Cd1 O3 Po1 in Pna2₁, #33 by PBEsol → average sound velocity v_m 2.17 km/s, maximum sound velocity over all directions 4.55 km/s, min. single-crystal sound speed (all directions) 1.37 km/s, longitudinal acoustic impedance of the polycrystalline aggregate 34.5 MRayl, minimum lattice thermal conductivity at 300 K (Cahill model) 0.70 W/(m·K)
Cs1 In1 Sn2 Te6 in P1, #1 by r²SCAN+rVV10 → average sound velocity v_m 1.42 km/s, maximum sound velocity over all directions 2.65 km/s, min. single-crystal sound speed (all directions) 0.85 km/s, longitudinal acoustic impedance of the polycrystalline aggregate 12.4 MRayl, minimum lattice thermal conductivity at 300 K (Cahill model) 0.24 W/(m·K)
F8 K1 Ni2 in P1̄, #2 by r²SCAN+rVV10 → average sound velocity v_m 2.35 km/s, maximum sound velocity over all directions 5.78 km/s, min. single-crystal sound speed (all directions) 1.16 km/s, longitudinal acoustic impedance of the polycrystalline aggregate 14.5 MRayl, minimum lattice thermal conductivity at 300 K (Cahill model) 0.80 W/(m·K)
Ge2 La1 Ni2 in I4/mmm, #139 by r²SCAN+rVV10 (remark: metallic, and in good metals electrons carry most of the heat) → average sound velocity v_m 2.58 km/s, maximum sound velocity over all directions 5.24 km/s, min. single-crystal sound speed (all directions) 2.02 km/s, longitudinal acoustic impedance of the polycrystalline aggregate 36.9 MRayl, minimum lattice thermal conductivity at 300 K (Cahill model) 0.72 W/(m·K)
Cu2ZnGeS4 in P-42c by r2SCAN → average sound velocity v_m 3.21 km/s, maximum sound velocity over all directions 5.87 km/s, min. single-crystal sound speed (all directions) 2.28 km/s, longitudinal acoustic impedance of the polycrystalline aggregate 24.2 MRayl, minimum lattice thermal conductivity at 300 K (Cahill model) 0.81 W/(m·K)
Ag1 Cu1 Hg1 I4 in I4̄, #82 by r²SCAN+rVV10 → average sound velocity v_m 1.23 km/s, maximum sound velocity over all directions 2.42 km/s, min. single-crystal sound speed (all directions) 0.82 km/s, longitudinal acoustic impedance of the polycrystalline aggregate 13.8 MRayl, minimum lattice thermal conductivity at 300 K (Cahill model) 0.23 W/(m·K)
Lu2 O6 Rb1 Ta1 in P2₁, #4 by PBEsol → average sound velocity v_m 3.21 km/s, maximum sound velocity over all directions 5.33 km/s, min. single-crystal sound speed (all directions) 2.68 km/s, longitudinal acoustic impedance of the polycrystalline aggregate 46.6 MRayl, minimum lattice thermal conductivity at 300 K (Cahill model) 0.97 W/(m·K)
Ca2 Eu1 P3 Pt3 in P6̄2m, #189 by PBE (remark: metallic, and in good metals electrons carry most of the heat) → average sound velocity v_m 2.35 km/s, maximum sound velocity over all directions 4.80 km/s, min. single-crystal sound speed (all directions) 2.03 km/s, longitudinal acoustic impedance of the polycrystalline aggregate 34.1 MRayl, minimum lattice thermal conductivity at 300 K (Cahill model) 0.59 W/(m·K)
Br6 Hg2 Te1 in P1, #1 by r²SCAN+rVV10 → average sound velocity v_m 0.95 km/s, maximum sound velocity over all directions 2.63 km/s, min. single-crystal sound speed (all directions) 0.48 km/s, longitudinal acoustic impedance of the polycrystalline aggregate 10.4 MRayl, minimum lattice thermal conductivity at 300 K (Cahill model) 0.20 W/(m·K)
Al(OH)3 in R3c by r²SCAN+rVV10 → average sound velocity v_m 3.12 km/s, maximum sound velocity over all directions 9.11 km/s, min. single-crystal sound speed (all directions) 1.18 km/s, longitudinal acoustic impedance of the polycrystalline aggregate 19.4 MRayl, minimum lattice thermal conductivity at 300 K (Cahill model) 1.62 W/(m·K)
Pa1 U1 V1 in P6₃/mmc, #194 by PBE (remark: metallic, and in good metals electrons carry most of the heat) → average sound velocity v_m 2.84 km/s, maximum sound velocity over all directions 4.84 km/s, min. single-crystal sound speed (all directions) 2.17 km/s, longitudinal acoustic impedance of the polycrystalline aggregate 64.8 MRayl, minimum lattice thermal conductivity at 300 K (Cahill model) 0.70 W/(m·K)